Simulation summary

interstitial Zn near the interface of amorphous SiO2 on amorphous InGaZnO4 (model 2), 0.7 Å into the amorphous SiO2 from interface 1, bonded to 4 O at charge +2, bonded to 4 O at charge 0 by HSE (remark: one site in one model; shallow levels aren't counted; includes a wider rearrangement of the stack) => stable charge across the gap of amorphous InGaZnO4 2 e